DFT results

r²SCAN+D3(BJ)-ATM predicts that WC-type zirconium monosulfide has a D(E) averaged from about 0.4 eV below to about 0.4 eV above EF of 0.154 states/eV per atom.